* rhombohedral BAl6N6As (R3m): PET-OMAD-S (machine-learned potential) formation energy -1.03 eV/atom